Simulation summary

Compound	Space group	System	Method	Remark	Result
clean m-ZrO₂(001)	-	etch step CCl4(g) → CCl3 (near the surface, with no covalent bond to it) + Cl (on 2 Zr), where the CCl3 is held as a cation (CCl4 breaking its C-Cl bond), 1.07 nm² cell	transition-state theory on r2SCAN+rVV10	not checked against measurements; the saddle may be that of another motion; the surface is metastable, as it has a lower form	log10 of the pseudo-first-order rate constant in s⁻¹ per free site, from the gas at 1 Torr and 25 °C 0.2; log10 of the pseudo-first-order rate constant in s⁻¹ per free site, from the gas at 1 Torr and 250 °C 0.9; log10 of the pseudo-first-order rate constant in s⁻¹ per free site, from the gas at 1 Torr and 600 °C 1.4; log10 of the rate coefficient in s⁻¹ for crossing the activation barrier from the adsorbed state, 25 °C 1.3; log10 of the rate coefficient in s⁻¹ for crossing the activation barrier from the adsorbed state, 250 °C 6.1; log10 of the rate coefficient in s⁻¹ for crossing the activation barrier from the adsorbed state, 600 °C 8.7
ScAl	Pm-3m	freestanding 1.85 nm thick membrane with (111) surface orientation, made, 19 atomic layers, both faces Al-terminated, 300 K, current along [10-1]	r²SCAN	not checked against measurements	width-normalized ballistic conductance at ΔE_F = -0.2 eV 6.49 G₀/nm; width-normalized ballistic conductance at ΔE_F = -0.1 eV 6.26 G₀/nm; width-normalized ballistic conductance at ΔE_F = +0.1 eV 4.52 G₀/nm; width-normalized ballistic conductance at ΔE_F = +0.2 eV 5.52 G₀/nm
H_i near the interface of Al₀.₂₅Ga₀.₇₅As grown pseudomorphically on GaAs(001)	-	7.0 Å into the GaAs from interface 2, bonded to 1 As + 1 Ga at charge +1, bonded to 1 Ga at charge -1	r²SCAN	one site in one model; its depth differs with its charge; the same calculation in HSE06 missed its lab check	spacing of the (q/q−1) and (q+1/q) charge transition levels, U_eff = ε(q/q−1) − ε(q+1/q), at q = 0 -0.73 eV
the reaction H2* → 2 H* on Ru(0001) precovered with 1.9 Me-amd per nm²	-	1.59 nm² cell, Me-amd: N,N'-dimethylacetamidinate	rev-vdW-DF2	-	breaking H–H bond length in the transition state 1.11 Å; magnitude of the imaginary frequency at the transition state in the rigid-slab approximation 663 cm-1; Bader charge on the adsorbate in the transition state (net) -0.15 e; change in forward activation energy on including zero-point energy -0.04 eV
Cu₂Al₃	P-3m1	unsupported Ø 1.22 nm nanowire with [0001] axial orientation, made, 40 atoms per repeat, as Al24Cu16, 300 K, current along the wire	RPBE on rescaled r2SCAN geometries	not checked against measurements	ballistic-limit conductance (chemical potential shift Δμ = -0.2 eV) 6.26 G₀; ballistic-limit conductance (chemical potential shift Δμ = -0.1 eV) 7.02 G₀; ballistic-limit conductance (chemical potential shift Δμ = +0.1 eV) 5.66 G₀; ballistic-limit conductance (chemical potential shift Δμ = +0.2 eV) 6.23 G₀
otherwise H-covered 3C-SiC(001)-2×1	-	reaction SiH3* → SiH2* + H* (decomposition of an adsorbed fragment; the group's H moves to a surface Si atom that is bonded to its site) at the two atoms of one dimer (Si-SiH3 and bare Si), 1.52 nm² cell	RPBE//r2SCAN+rVV10	not checked against measurements	reaction energy 0.09 eV
niobium disilicide	P6₂22	Pt dopant on a Nb site (Pt_Nb)	optB86b-vdW on r2SCAN geometries	not checked against measurements	solution energy of Pt relative to bulk Pt and bulk Nb 1.70 eV
beta-gallia	-	Fe dopant on a Ga site (Fe_Ga), octahedral Ga site, charge +1, 2 unpaired electrons, no free-carrier scattering, 1e20 defects/cm³	HSE06 (partly with r2SCAN force constants) + T-matrix and Boltzmann transport	the same calculation in r2SCAN missed its lab check on dopants that give free carriers; the defect's scattering is probably a little low; leaves out scattering by the defect's spin or reorientation; the change in the bonds probably reaches beyond the atoms calculated	mean defect-induced phonon scattering rate at 1.5 THz 0.43 ns⁻¹; mean defect-induced phonon scattering rate at 2 THz 2.3 ns⁻¹; mean defect-induced phonon scattering rate at 3 THz 8.2 ns⁻¹; mean defect-induced phonon scattering rate at 4 THz 35 ns⁻¹; mean defect-induced phonon scattering rate at 6 THz 46 ns⁻¹
an O vacancy near the interface of amorphous ZrO2 on amorphous Al2O3	-	0.1 Å into the amorphous Al2O3 from interface 1, at a site bonded to 2 Al + 1 Zr	TASK	one site in one model; a metastable level in HSE06; includes a wider rearrangement of the stack; not converged with the cell's size; a lower structure may be missing; the same calculation in HSE06 missed its lab check	E(+2/+1) − E_V, with E_V of amorphous ZrO₂ 4.40 eV
the reaction Mo(C6H6)(CO)3* → Mo(cyclo[CCHCHCHCHCH])(CO)3* + H* on Mo(110) precovered with 9.1 NH per nm²	-	1.75 nm² cell	harmonic transition-state theory on rev-vdW-DF2	this method missed its lab check on clean surfaces' barriers; the barrier may be too high, as the path starts above the reactants' lowest state; counts from the reactant's rearranged layer; the top may be too high, as its layer is in a higher form than the reactant's; may be too fast, as any rise to the separated fragments isn't counted	log₁₀ of the reaction probability per gas-surface collision at 300 °C, without blocking by the layer 0.0
cubic indium sesquioxide	-	As dopant on an O site (As_O), charge +3, As relaxed off the site, like an interstitial beside a vacancy, no free-carrier scattering, 1e20 defects/cm³	HSE06 (partly with r2SCAN force constants) + T-matrix and Boltzmann transport	the same calculation in r2SCAN missed its lab check on dopants that give free carriers; the defect's scattering is probably a little low	mean phonon-defect scattering rate at 0.5 THz (force-constant perturbation only) 0.33 ns⁻¹; mean phonon-defect scattering rate at 1 THz (force-constant perturbation only) 6.9 ns⁻¹; mean phonon-defect scattering rate at 1.5 THz (force-constant perturbation only) 83 ns⁻¹; mean phonon-defect scattering rate at 2 THz (force-constant perturbation only) 200 ns⁻¹; mean phonon-defect scattering rate at 3 THz (force-constant perturbation only) 180 ns⁻¹; mean phonon-defect scattering rate at 4 THz (force-constant perturbation only) 170 ns⁻¹
indium gallium oxide (amorphous, 1 In per 2 Ga)	-	O atom (neighbours Ga at 1.88 Å (which has 4 O), Ga at 2.01 Å (5 O), In at 2.16 Å (5 O), In at 2.45 Å (5 O); 1.63 Å from the defect) at an O vacancy (charge +2; the missing O was bonded to 2 In and 1 Ga; nearest metals In at 2.1 Å, Ga at 2.2 Å, In at 2.5 Å, In at 2.9 Å and In at 3.1 Å)	HSE06 ΔSCF on r2SCAN geometries	not checked against measurements; a learned potential made the glass; includes a lasting rearrangement of the glass; without the cell's charged background, about 0.2 eV higher per unit of positive charge	XPS chemical shift ΔE_b of the O 1s level relative to its mean in the defect-free film 0.53 eV
1T-hafnium disulphide	P-3m1	interstitial Mn (Mnᵢ)	HSE	a lower state may be missing; a less sure level; may be too deep; less sure for a partly filled d or f shell; this method missed its lab check	(2+/1+) charge transition level above the VBM 1.69 eV; (2+/1+) charge transition level below the CBM 0.18 eV
amorphous In-Ga oxide (In:Ga = 2:1)	-	24 Ga atoms, defect-free, quenched sample 6	LAK on r2SCAN geometries	such values missed their lab check; a learned potential made the glass	mean abs(C_Q) of Ga-71 over all sites 16.9 MHz; mean gallium-71 quadrupolar coupling magnitude C_Q for the 11 atoms with 4 oxygen nearest neighbours 18.5 MHz; mean gallium-71 quadrupolar coupling magnitude C_Q for the 12 atoms with 5 oxygen nearest neighbours 15.4 MHz
indium zinc oxide (amorphous, 2 In per 1 Zn)	-	O atom (neighbours Zn at 1.92 Å (which has 4 O), In at 2.03 Å (3 O), In at 2.18 Å (5 O); 3.89 Å from the defect) at an O vacancy holding one H (charge 0; as H on metal; the missing O was bonded to 3 In; nearest metals In at 1.8 Å, In at 2.3 Å, In at 2.3 Å, Zn at 3.1 Å and In at 3.5 Å)	LAK on r2SCAN geometries	not checked against measurements; a learned potential made the glass; it may ionize in a larger cell; this form is never the stable one in HSE06	one-third of the trace of the ¹⁷O hyperfine tensor -28.8 MHz; smallest-magnitude principal value of the ¹⁷O hyperfine tensor -18.9 MHz; intermediate-magnitude principal value of the ¹⁷O hyperfine tensor -19.3 MHz; principal ¹⁷O hyperfine coupling constant of largest magnitude -48.2 MHz
I adsorbed on clean Au(100), coverage 0.7 nm⁻²	-	reaction HI(g) → I(surface) + 1/2 H2(g), 1.34 nm² cell	rev-vdW-DF2//r2SCAN+rVV10	r2SCAN+rVV10 missed its lab check	mean energy change of the reaction on going from zero to this coverage -1.26 eV
Pt(111) (clean surface)	-	ordered monolayer of the phosphonic acid C6H2F5O3P (R-PO(OH)2 → RPO3H* + ½ H2, R = pentafluorophenyl), 3.75 molecules per nm², 2 per cell	r2SCAN+rVV10 on rev-vdW-DF2 geometries	this kind of calculation missed its lab check; such changes were mostly too negative; includes a rearrangement of the surface	WF shift vs. uncoated substrate -0.47 eV
reaction Rh(CH2CHCHCH2)(Cp)* + O* → Rh(cyclo[CCHCHCHCH])(CH2CHCHCH2)* + OH* on Rh(100)	-	-	harmonic transition-state theory on r2SCAN+rVV10//rev-vdW-DF2	the same calculation in rev-vdW-DF2 missed its lab check on barriers; an adsorbate's ring lies on the surface, and has nearly left its metal; a lower path, on which other bonds change too, may exist	log10(k_f/s⁻¹) at 200 °C, per site at unit coverages -5.6; log10(k_f/s⁻¹) at 300 °C, per site at unit coverages -2.5; log10(k_f/s⁻¹) at 400 °C, per site at unit coverages -0.3; base-10 logarithm of the per-site reverse rate constant in s⁻¹ at 300 °C and unit coverages -7.7
B/P co-doped amorphous silica (3 B and 2 P per 14 Si, Si₂₈B₆P₄O₇₅ supercell)	-	reaction Si-O + HBr → Si-Br + H-O of one molecule with one Si-O bond, at one 1.62 Å bond picked for a low transition state, with the attacked Si bonded to 4 O, and the leaving O to 1 B and 1 Si at an angle of 123° to the bond	r2SCAN+rVV10	this method missed its lab check on reaction energies; the glass is a bond-switching model; other bonds change too	Gibbs free energy of reaction at 25 °C with each gas at 1 bar 1.16 eV; Gibbs free energy of reaction at 400 °C with each gas at 1 bar 1.75 eV; Gibbs free energy of reaction at 900 °C with each gas at 1 bar 2.50 eV
tungsten(IV) selenide	-	Se recoil, 2H polytype, bonded to 3 W, 150-atom cell at 0 K, at r2SCAN+rVV10's lattice, kicked along [-1 0.24 0.76 0.03], 38° from pointing at a bonded neighbour, on a line that passes 1.0 Å from the Se atom 3.1 Å ahead	r2SCAN molecular dynamics	not checked against measurements	stored energy of the relaxed damage for a recoil energy of 27.1 eV 6.87 eV; stored energy of the relaxed damage for a recoil energy of 29.7 eV 6.86 eV
zirconium mononitride	Fm-3m	freestanding 2.98 nm thick membrane with (100) surface orientation, made, 13 atomic layers, 300 K, current along [001]	PBEsol on rescaled r2SCAN geometries	not checked against measurements	ballistic-limit G/W 37.2 G₀/nm; ballistic Landauer conductance per cross-sectional area G/A 0.974 ×10¹⁵ S/m²; ratio of ballistic conductance per cross-sectional area to that of the bulk 0.920; electrical conductivity normalized to the bulk value for the same constant relaxation time 0.841
zinc-blende GaP	F-43m	S on P's site next to a vacancy of Ga, charge 0, spin 1, about C3v symmetry, nucleus: P with 3 Ga at 2.34 to 2.36 Å, with the most spin, mean of 3 alike	PBEsol on HSE06 geometries	the isotropic part lacks core polarization; in a test radical the isotropic part was over 25% off the all-electron value	A_iso(³¹P) 190 MHz; axial hyperfine parameter b of phosphorus-31 (with A∥ = a + 2b) 58.4 MHz
α-quartz silicon dioxide	-	complex formed by a C dopant on an O site and a C dopant on an O site (C_O–C_O), in its lowest form at each charge	DD-r2SCAN	depends on the cell's size; not checked against measurements	relaxation volume in charge state 0 -13.5 Å3; dE_f/dε for biaxial strain in the (001) plane, tension positive, q = 0 79 meV/%; dE_f/dε for uniaxial stress ∥ [100] (ε > 0 in tension, q = 0, min. over orientations) -35 meV/%; strain sensitivity of the defect formation energy under [100] uniaxial tensile stress, signed maximum over orientations (q = 0) 92 meV/%
the aqueous cleavage of the Zn-O bond of Zn(OH)(H2O)2-OZn(OH)(H2O)2 (a cluster model of an oxide of In, Ga, Zn or Sn, such as IGZO or ITO) by H3PO4	-	3 further explicit waters, etchant at 1 mol/L, a path on which the metal first binds the new group	ωB97M-V/SMD//B3LYP-D4	this method missed its lab check; the metal has fewer neighbors than in many solids, so may react far more easily than its film; the metal may hold too few waters; ωB97M-V's barriers on metals are below measured ones; forms with a further bridge, which can be much lower, were left out	log10 k (Eyring, per bond, k in s⁻¹, 25 °C, 1 M etchant) 7.7
otherwise H-covered Si(001)-2×1 with a top layer of Ge	-	band of the antisymmetric Si-H stretch of SiH2 bonded to two Ge (one mode per cell) at the reacting site before the step SiH2* → Si* + H2(g) (bridging the two atoms of one dimer (Ge and Ge)), 2.4 nm² cell	r2SCAN+rVV10	-	harmonic vibrational frequency 2226 cm-1; anharmonic frequency (Morse estimate) 2146 cm-1; harmonic freq. (deuterated, H → D) 1611 cm-1
hydroxylated hexagonal La2O3(0001), with 10.0 OH per nm²	-	reaction O-H* + La(iPrCp)3 → O-La(iPrCp)2* + iPrCpH (first ligand exchange), 1.20 nm² cell	r2SCAN+rVV10	-	formed La-O bond length in the final state (FS) 2.45 Å
amorphous oxide with a metal composition of In:Ga:Zn = 4:1:1	-	O atom (bonded to 2 In and 1 Ga; 2.97 Å from the defect) at an O vacancy (charge 0; the missing O was bonded to 3 In and 1 Zn; nearest metals In at 1.9 Å, In at 2.2 Å, Zn at 2.5 Å, In at 2.6 Å and Ga at 3.2 Å)	HSE06 on r2SCAN geometries	such values missed their lab check; a learned potential made the glass	¹⁷O QCC (C_Q) 4.15 MHz
aqueous species Mg(C₃H₃O₄)(H₂O)₄⁺	-	octahedral, singlet, ligand bound by 2 carboxyl O, protonated at carboxyl O; ligand, in any protonation state: malonate	B3LYP-D4/C-PCM with no outer waters	-	shortest distance from Mg to a coordinated carboxyl O atom 2.012 Å; maximum bond length d(Mg–O) to the ligand's carboxyl oxygen 2.093 Å; length of the shortest Mg–OH₂ bond 2.083 Å; d_max(Mg–OH2) 2.097 Å
missing O atom near the interface of amorphous HfO₂ with amorphous SiO₂	-	1.5 Å into the amorphous SiO2 from interface 1	HISS	one site in one model; a metastable level in HSE06; the same calculation in HSE06 missed its lab check	E(+2/+1) − E_V, with E_V of amorphous HfO₂ 4.47 eV; E(+1/0) − E_V, with E_V of amorphous HfO₂ 3.58 eV
monoclinic HfO2	P21/c	N on O's site next to Sr on Hf's site, charge +2, spin 1/2, on the O site with 3 Hf at a mean 2.08 Å, about C1 symmetry, nucleus: Hf with 7 O at 2.03 to 2.36 Å, 3.24 Å from the atom with the most spin	PBEsol on HSE06 geometries	the isotropic part lacks core polarization	isotropic component of the ¹⁷⁷Hf hyperfine tensor 21.1 MHz; ¹⁷⁷Hf dipolar HFC A_dip (A∥ = A_iso + 2A_dip) 2.19 MHz
fluorite calcium difluoride	-	interstitial Pt (Ptᵢ)	HSE	the guest may have taken a host atom's site	nearest-neighbour Pt–F distance, charge state +4 1.90 Å; nearest-neighbour Pt–F distance, charge state +3 1.94 Å
tetragonal germanium oxide	-	Tc dopant on a Ge site (Tc_Ge), net spin 2 μB at charge +1 and 3 μB at charge 0	HSE	-	generalized coordinate change ΔQ, charge states +1/0 1.00 amu^½ Å; maximum ionic displacement between the +1 and 0 charge states 0.07 Å